PBEsol predicts that Ba2HfZrF12 [C222] has a cell volume per atom of 14.8 Å3/atom.